Calculations on SnAgNi2(100) surface (Ama2, #40) (6.6 Å film) with PBEsol yield an electronic density of states near the Fermi level (within about 0.2 eV) of 0.717 states/eV per atom. Calculations on TiHf2Si2 (P4/mbm, #127) with PBEsol yield a volume per atom of 16.8 Å³/atom. With r2SCAN+SOC, we obtain for an Ag-on-In substitution (AgIn) (14-fold site) in In3Sc2Sr (P4/mmm, #123) (1 in 12) an electronic density of states near the Fermi level (within about 0.4 eV) of 0.632 states/eV per atom. With r2SCAN, we obtain for an Ag-on-Pd substitution (AgPd) (12-fold site) in Al2Pd5 (C2/c, #15) (1 in 20) an electronic density of states near the Fermi level (within about 0.4 eV) of 0.331 states/eV per atom. Calculations on ULa3As4 (Pm-3m, #221) with r2SCAN yield a net magnetic moment μ of 0.36 Bohr magnetons per atom. With MGGAC, we obtain for a neutral Sn vacancy (4-fold site) in Sr2Rh4ZnSn3 (P-4m2) (30-atom cell) an electronic density of states near the Fermi level (within about 0.4 eV) of 0.434 states/eV per atom. With r2SCAN+rVV10, we obtain for the neutral Se self-interstitial (Se(i)) in W3TaSe5Te3 (P3m1, #156) (48-atom cell) (remark: doubtful: the cells may differ in a second way, such as a distortion that only some of them made, so their differences needn't come from the stated change) an electronic density of states near the Fermi level (within about 0.4 eV) of 0.350 states/eV per atom. With SOGGA, we obtain for Zn substituting for Li (next to 1 As, 3 Li and 2 Sb) in Cs2Li4AsSb (Pmm2) (1 in 16) (remark: doubtful) a net spin magnetisation per cell of 0.249 μB and a maximum local spin moment of 0.017 μB. Calculations on Sr2Au4Ge3Sb (C222) with r2SCAN+SOC yield an electronic density of states near the Fermi level (within about 0.4 eV) of 0.356 states/eV per atom. With PBEsol, we obtain for Ru2CoCu2Al5 (P4mm) an electronic density of states near the Fermi level (within about 0.4 eV) of 0.431 states/eV per atom, a degree of spin polarisation around EF of 0.46 % and a maximum local spin moment of 0.227 μB. Calculations on a neutral N vacancy (VN) (next to 1 Y and 5 Zr) in Zr3YN4 (Cmmm, #65) (32-atom cell) with HISS yield an electronic density of states near the Fermi level (within about 0.4 eV) of 0.227 states/eV per atom. Calculations on the (100) surface of Fe3Pt (I4/mmm) (7.3 Å film) with PBEsol yield a mean nearest-neighbour (NN) spacing of 2.502 Å, a height difference between the highest and lowest nuclei in the film of 5.595 Å and a shortest interatomic contact of 2.465 Å.